Computed values

Within DFT-r2SCAN, In7OsAs8S32 in C2 is found to have a V/N of 26.3 Å³/atom.

In2MgS4 in P4_122 was studied in DFT-HSE06, where its computed direct gap Eg^dir equals 2.24 eV and its computed band gap with SOC equals 2.12 eV.

Within DFT-r2SCAN, keatite (SiO2) in P43212 is found to have a total magnetic moment per atom of 0.00 μB/atom.

Within DFT-r2SCAN, Au6Ca in C2/c is found to have a heat of formation of -0.39 eV atom⁻¹.

The (20-1) surface of Zr2NiGa3 in Cm (no spin) was studied in DFT-r2SCAN, where its surface formation energy equals 1.57 J m⁻².

RuRb2ONBr5 in Pnma was studied in r²SCAN+rVV10, where its bulk modulus K equals 17 GPa.

Within DFT-r2SCAN, Rb2Pd3Se4 in Fddd is found to have a total magnetic moment per atom of 0.00 μB/atom.

Ni12Mn3Sb in P4/mmm was studied in DFT-r2SCAN, where its total magnetic moment per atom equals 1.09 μB/atom.